Simulation summary

PBE run on Ta₉Os₅Rh₂ (I4/mmm) finished: net magnetic moment μ = 0.0 μB/atom
rev-vdW-DF2 run on α-SnO (P4/nmm) finished: net magnetic moment μ = 0.0 μB/atom
r²SCAN+rVV10 run on Ta9W4Os3Se2 (P4mm) finished: net magnetic moment μ = 0.0 μB/atom
r2SCAN run on ferric vanadate-II finished: net magnetic moment μ = 0.0 μB/atom
r2SCAN run on La₂IrSi (Pmc2₁) finished: net magnetic moment μ = 0.0 μB/atom
r2SCAN run on LiH₃F₃(PF₆) (R3) finished: net magnetic moment μ = 0.0 μB/atom
PBE run on HoLu(BO₃)₂ (P1̄) (remark: 4f moments left out) finished: net magnetic moment μ = 0.0 μB/atom
r2SCAN run on Zr₂Ti₂MoCu (P4/nmm) (remark: the magnetic order is undecided) finished: net magnetic moment μ = 0.1 μB/atom